Formula	Symmetry	Theory	Energy above hull [meV/atom]	Cohesive energy [eV/atom]	Density [g/cm³]
K7Fe5S10	C2/c	r²SCAN+rVV10	4	3.92	2.64